Simulation summary

## CoLi₈O₆ (P6₃cm)
r2SCAN results
largest atomic moment: 2.96 μB
magnetisation: 0.42 T
lead of parallel spins over the best other order: 1 meV per magnetic atom

## vanadium(III) bromide (VBr₃) (Ama2)
r²SCAN+U+rVV10 results
largest atomic moment: 1.87 μB
magnetisation: 0.22 T
lead of parallel spins over the best other order: 4 meV per magnetic atom